DFT results

## LuTaO4 (space group I41/a), element: O, temperature: 1200, vacancies: 2
PET-MAD corrected by r2SCAN+U, by classical dynamics results
log10 of the O tracer diffusion coefficient (or its upper bound) at 1200 K with 2% O vacancies, from MD with a DFT-corrected potential: -7.01 cm²/s
log σ_ion (or upper bound) for O at T = 1200 K and 2% O-site vacancy concentration: -1.41 log₁₀ of S/cm
Arrhenius barrier E_act for O diffusion at a vacancy fraction of 2% on O sites, by MD with a DFT-corrected force field: 0.61 eV